Simulation summary

tetragonal (P42/nmc) ZrO2 co-doped with 6.25 at.% La and 3.12 at.% Mo (cation basis), unstressed, disorder represented by a single Zr29La2MoO64 quasirandom cell
functional: hybrid DFT (HSE06)
remark: not checked against measurements
min(a_pc, b_pc, c_pc): 5.114 Å
b_pc (a_pc ≤ b_pc ≤ c_pc): 5.138 Å
maximum pseudocubic lattice parameter: 5.222 Å

monoclinic (P21/c) HfO2 with Ti on 12.5% of the cation sites, stress-free, one quasi-random Hf28Ti4O64 cell
functional: r²SCAN+rVV10
remark: not checked against measurements
min(a_pc, b_pc, c_pc): 5.053 Å
b_pc (a_pc ≤ b_pc ≤ c_pc): 5.149 Å
maximum pseudocubic lattice parameter: 5.238 Å

antipolar Pbca-ZrO2 with 6.25% of the host cations replaced by yttrium and 1.56% of the oxygen sites left vacant to compensate, lattice-matched to the polar phase's (001) plane under 0% biaxial strain, own minimum-energy orientation, cation disorder from a single Zr30Y2O63 SQS
functional: DFT (r2SCAN)
remark: not checked against measurements
min(a_pc, b_pc, c_pc): 5.070 Å
b_pc (a_pc ≤ b_pc ≤ c_pc): 5.088 Å
maximum pseudocubic lattice parameter: 5.296 Å

Ba-W co-doped m-ZrO2 (P21/c), 6.25 cat% Ba and 6.25 cat% W, unstressed, disorder represented by a single Zr28Ba2W2O64 quasirandom cell
functional: DFT (PBEsol)
remark: not checked against measurements
min(a_pc, b_pc, c_pc): 5.197 Å
b_pc (a_pc ≤ b_pc ≤ c_pc): 5.207 Å
maximum pseudocubic lattice parameter: 5.398 Å

tetragonal (P42/nmc) Hf0.5Zr0.5O2 with La on 12.5% of the cation sites and compensating vacancies on 3.12% of the O sites, clamped to the polar phase's (001) plane at 0% biaxial strain, in its own lowest orientation, one quasi-random Hf14Zr14La4O62 cell
functional: r²SCAN+rVV10
remark: not checked against measurements; the tetragonal cell is distorted, and is tetragonal only on average
min(a_pc, b_pc, c_pc): 5.112 Å
b_pc (a_pc ≤ b_pc ≤ c_pc): 5.153 Å
maximum pseudocubic lattice parameter: 5.287 Å

P21/c monoclinic phase of HfO2 with Sc dopants at 6.25% of cation sites and charge-neutralizing O vacancies at 1.56% of sites, lattice-matched to the polar phase's (001) plane under -3% biaxial strain, own minimum-energy orientation, cation disorder from a single Hf30Sc2O63 SQS
functional: DFT (PBEsol)
remark: not checked against measurements
min(a_pc, b_pc, c_pc): 4.867 Å
b_pc (a_pc ≤ b_pc ≤ c_pc): 5.064 Å
maximum pseudocubic lattice parameter: 5.391 Å

antipolar orthorhombic (Pbca) Hf0.5Zr0.5O2 doped with 9.38 cat.% Si, unstressed, disorder represented by a single Zr15Hf14Si3O64 quasirandom cell
functional: DFT (r2SCAN)
remark: not checked against measurements
min(a_pc, b_pc, c_pc): 5.002 Å
b_pc (a_pc ≤ b_pc ≤ c_pc): 5.089 Å
maximum pseudocubic lattice parameter: 5.192 Å

Sc-doped polar orthorhombic Hf0.5Zr0.5O2 (Pca2₁) with Sc on 6.25% of cation sites and charge-compensating vacancies on 1.56% of O sites, lattice-matched to the polar phase's (111) plane under -1% biaxial strain, own minimum-energy orientation, cation disorder from a single Hf15Zr15Sc2O63 SQS
functional: r²SCAN+rVV10
remark: not checked against measurements
min(a_pc, b_pc, c_pc): 5.028 Å
b_pc (a_pc ≤ b_pc ≤ c_pc): 5.058 Å
maximum pseudocubic lattice parameter: 5.215 Å

Y-doped polar orthorhombic Hf0.5Zr0.5O2 (Pca2₁) with Y on 6.25% of cation sites and charge-compensating vacancies on 1.56% of O sites, lattice-matched to the polar phase's (111) plane under -2% biaxial strain, own minimum-energy orientation, cation disorder from a single Hf15Zr15Y2O63 SQS
functional: DFT (PBEsol)
remark: not checked against measurements
min(a_pc, b_pc, c_pc): 5.027 Å
b_pc (a_pc ≤ b_pc ≤ c_pc): 5.057 Å
maximum pseudocubic lattice parameter: 5.203 Å

Ti-doped tetragonal HfO2 (P42/nmc) with 6.25% of the cation sites substituted, lattice-matched to the polar phase's (001) plane under -2% biaxial strain, own minimum-energy orientation, cation disorder from a single Hf30Ti2O64 SQS
functional: DFT (LDA)
remark: not checked against measurements; the tetragonal cell is distorted, and is tetragonal only on average
min(a_pc, b_pc, c_pc): 4.859 Å
b_pc (a_pc ≤ b_pc ≤ c_pc): 5.067 Å
maximum pseudocubic lattice parameter: 5.174 Å

monoclinic (P21/c) ZrO2 with Ge on 25% of the cation sites, stress-free, one quasi-random Zr24Ge8O64 cell
functional: DFT (LDA)
remark: not checked against measurements; the monoclinic phase is strongly distorted
min(a_pc, b_pc, c_pc): 4.988 Å
b_pc (a_pc ≤ b_pc ≤ c_pc): 4.997 Å
maximum pseudocubic lattice parameter: 5.302 Å

P21/c monoclinic phase of ZrO2 with In dopants at 6.25% of cation sites and charge-neutralizing O vacancies at 1.56% of sites, lattice-matched to the polar phase's (001) plane under -2% biaxial strain, own minimum-energy orientation, cation disorder from a single Zr30In2O63 SQS
functional: DFT (r2SCAN)
remark: not checked against measurements
min(a_pc, b_pc, c_pc): 4.978 Å
b_pc (a_pc ≤ b_pc ≤ c_pc): 5.180 Å
maximum pseudocubic lattice parameter: 5.409 Å